We ran r²SCAN on HgGeSe [Pmn2$_{1}$] (remark: doubtful: it relaxed to a cell whose proportions differ from the given one's by over 8%) and found that its energy of formation is -0.10 eV/atom. We ran r²SCAN on Mg2Y3Sn [P-3m1] (-1.2% biaxial strain in the (0001) plane) and found that its strain normal to the (0001) plane is 0.357 %. When TaIr$_{2}$Co [Amm2] is calculated with r²SCAN, the density is 18.59 g/cm³, the mean distance to the nearest neighbour is 2.649 Å, the lattice constant a is 4.349 Å, the lattice constant b is 5.457 Å, the lattice constant c is 9.399 Å and the mean distance from the Ta site to its 12 nearest neighbours is 2.713 Å. When LaYSbBi [R3m] is calculated with WC, the density of states within about 0.2 eV of the Fermi level is 0.158 states/eV per atom and the mean Fermi velocity is 5.704 10⁵ m/s. We ran r²SCAN on ZrTiIr$_{6}$ [Fm$\bar{3}$m] (+1.6% [001] uniaxial strain) and found that its density of states within about 0.2 eV of the Fermi level is 0.699 states/eV per atom, its energy relative to the unstrained cell is 3.509 meV/atom and its uniaxial stress, positive in tension is 4.731 GPa. When BaSr$_{2}$Hg$_{4}$ [Immm] is calculated with SevenNet-l3i5 (machine-learned potential), the energy of formation is -0.54 eV/atom. We ran PBEsol on MgCdSe$_{2}$ [P$\bar{4}$m2] and found that its elastic constant C33 is 59.45 GPa, its elastic constant C44 is 21.92 GPa, its Poisson's ratio (Hill average) is 0.363, its longitudinal speed of sound in a polycrystal is 3.942 km/s, its transverse speed of sound in a polycrystal is 1.828 km/s and its elastic Debye temperature is 204.2 K. We ran MACE-MPA-0 (machine-learned potential) on LaAgO [P4/nmm] and found that its energy of formation is -2.10 eV/atom. When Mg$_{4}$GaSn$_{5}$ [P4/mmm] (+1% [110] uniaxial strain) is calculated with r²SCAN, the volume is 23.4 Å³/atom. We ran LDA (VWN) on 2H-LiTaSe$_{2}$ [P6$_{3}$/mmc] and found that its calculated band gap is 0.63 eV. We ran r²SCAN on ZrTa$_{3}$CrN$_{5}$ [R3m] (remark: doubtful: two programs disagree under PBEsol) and found that its net moment is 0.26 μB/atom. When Pt7Ge [Fm-3m] (-1% uniaxial strain along [110]) is calculated with PBEsol, the volume is 14.9 Å³/atom. When BaPb5O6 [C2/m] is calculated with HSE06, the mean distance from the Pb site to its 6 nearest neighbours is 2.670 Å. We ran PBEsol on MgScAu4Zn2 [R3m] (R3m order with 75% unlike pairs) and found that its volume is 16.7 Å³/atom. We ran r²SCAN on Pd$_{2}$Ge [P4/nmm] (under biaxial strain of -1.2% in the (001) plane) and found that its density of states within about 0.2 eV of the Fermi level is 0.164 states/eV per atom, its energy relative to the unstrained cell is 3.550 meV/atom and its mean in-plane stress, positive in tension is -3.064 GPa. In the lab, unstrained BaO (NaCl type, Fm-3m) shows a smallest direct gap of 3.98 eV (single crystal, 2 K, direct gap at X point). We ran HSE06 on NiAs-type BaO [P63/mmc] (-2% biaxial strain in the (10-10) plane) and found that its calculated smallest direct gap is 3.802 eV, its energy relative to the unstrained cell is 7.526 meV/atom and its mean in-plane stress, positive in tension is -2.878 GPa.